Crystal & Space group & Case & Functional & Remark & Result \\
\hline
WV2IrO8 & Imm2 & (010) surface, 9.9 Å film & PBEsol & - & electron work function 5.2 eV \\
AgHg2AlSe4 & I-42m & (100) surface, 15.0 Å film & r2SCAN & - & E$_{vac}$ − E$_{VBM}$ 6.2 eV \\
monoclinic AuMgRbTe$_2$ & C2/m, monoclinic & V$_\text{Rb}^{0}$, 30-atom supercell, elemental reference states & HSE06 & doubtful: it includes the strain energy of another functional's geometry & E$_f$ 3.4 eV \\
hexagonal BFeTa & P$\bar{6}$2m, hexagonal & (10$\bar{1}$0) facet, 15.3 Å thick film & r2SCAN & doubtful: it includes the strain energy of another functional's geometry & specific surface energy 3.5 J m⁻² \\
Ir5CoAl4 & P4/mmm & - & r2SCAN & without LO-TO splitting & highest-frequency Γ mode without LO–TO splitting 443 cm-1 \\
tetragonal CoIr$_2$Ru & I4/mmm, tetragonal & (100) facet, 3.7 Å thick film & HSE06 & - & mean density of states in a window of roughly ±0.2 eV centred on E$_F$ 0.591 states/eV per atom; spin polarization near E$_F$ 13.31 %; largest on-site spin moment 2.225 Bohr magnetons \\
cubic BaLi$_3$Nb$_4$O$_{12}$ & Im$\bar{3}$, cubic & V$_\text{Nb}^{0}$, calculated in a cell of 40 atoms & HSE12s & - & mean density of states in a window of roughly ±0.4 eV centred on E$_F$ 0.547 states/eV per atom \\
tetragonal I$_5$K$_2$Mn & I4mm, tetragonal & (100) facet, 12.5 Å thick film & r2SCAN & - & net magnetization 0.5 Bohr magnetons per atom \\
monoclinic BiScSe$_3$ & Cm, monoclinic & - & r²SCAN+D3(BJ) & - & bulk modulus 36 GPa \\
orthorhombic C$_2$CuN$_3$ & Cmcm, orthorhombic & - & DD-RSH-CAM & - & calculated maximum bandgap in the neighbourhood of the Fermi energy 4.600 eV; calculated HOMO-LUMO energy gap ΔE$_{HL}$ 4.600 eV \\
6R-TaSe2 & R3m & Ba substituting for Ta (site 2 of 2), 1 in 8 & rVV10 & - & substitution energy 2.0 eV \\
monoclinic Mn$_2$O$_7$Ta$_2$ & C2/m, monoclinic & - & r2SCAN & not the ground state & largest on-site spin moment 4.313 Bohr magnetons \\
tetragonal Cu$_4$ScY$_5$ & P4/mmm, tetragonal & (110) facet, 9.7 Å thick film & PBEsol & - & calculated band gap 0.0 eV \\
monoclinic CuLa$_4$O$_7$ & C2/m, monoclinic & - & PBEsol & - & E$_{form}$ -3.0 eV per atom \\
Ce1 Cl6 Cs2(0001) surface & P-3m1, trigonal & 12.0 Å thick layer & r2SCAN & - & E$_{vac}$ − E$_{VBM}$ 7.3 eV \\
trigonal As$_2$Ga$_4$PSb & P3m1, trigonal & Sn$_\text{Sb}$ (site 1 of 2), 1 out of 6 & r2SCAN & - & substitution energy 0.6 eV \\